Computed values

formula; symmetry; system; functional; surface energy [J/m²]
MgZn2O3 (magnesium zinc oxide); P63mc; (10-10) surface; r2SCAN; 1.24
GaInAuAgTe3Se; P1; (01-1) surface; r2SCAN; 0.23
CdTeSe; P213; (210) surface; r²SCAN+rVV10; 0.42
BaAu2Bi2; I4/mmm; (103) surface; r²SCAN+rVV10; 0.71
K2IrTaO6 (potassium iridium tantalum oxide); Fm-3m; (110) surface; r2SCAN; 1.32
Ag3Cu8AuO6 (silver copper gold oxide); P-1; (113) surface; r²SCAN+U; 0.44
YMgScS4 (yttrium magnesium scandium sulfide); Imma; (110) surface; r2SCAN; 0.61
Cs2Sn2O3 (cesium tin oxide); R-3m; (10-17) surface; r2SCAN; 0.36